DFT results

With SCAN, we obtain for MgAgGaTe3 [Cm, monoclinic] (remark: doubtful: it includes the strain energy of another functional's geometry) a heat of formation of -0.48 eV atom⁻¹. Calculations on ZnIn2Se4 [P-42m] with DFT (PBEsol) yield a heat of formation of -0.56 eV atom⁻¹.